Within r2SCAN+rVV10, initially bare Si0.5Ge0.5(100), with buckled dimers (p(2×2)), after adsorbing 3.3 HCl per nm² (1.23 nm² cell) (remark: from a provisional projection; one random arrangement of the alloy) is found to have a mean ICOHP per H-Ge bond, added H with 1 Ge neighbors of -6.10 eV and a mean BO(H–Ge) by ICOBI, added H bonded to 1 Ge of 0.94.
Within r2SCAN+rVV10, initially bare Ge(100), with buckled dimers (p(2×2)), after adsorbing 1.6 HF per nm² (1.28 nm² cell) (remark: from a provisional projection) is found to have a mean ICOHP per H-Ge bond, added H with 1 Ge neighbors of -6.08 eV and a mean BO(H–Ge) by ICOBI, added H bonded to 1 Ge of 0.93.